We ran hybrid DFT (HSE06) on Br<sub>2</sub>NbS<sub>2</sub>Ta (Cm, no. 8) and found that its computed minimum direct band gap is 1.12 eV. We ran hybrid DFT (HSE06) on NNaSn (P6<sub>3</sub>mc, no. 186) and found that its computed minimum direct band gap is 2.14 eV. We ran hybrid DFT (HSE06) on Bi2GeO5 (Cmc21) and found that its computed minimum direct band gap is 3.87 eV, its ρ is 7.96 g/cm^3 and its ΔE vs. competing phases is 20 meV per atom. Measurements on Bi2GeO5 (orthorhombic, Cmc21) find an optical gap of 3.35 eV (powder, nanostructure, from absorption edge near 370 nm, nanosheet microflowers, UV-vis diffuse reflectance). We ran r2SCAN+rVV10 on ordered Rb<sub>0.2</sub>K<sub>0.8</sub>Cl (Cmmm, no. 65) and found that its computed minimum direct band gap is 4.74 eV.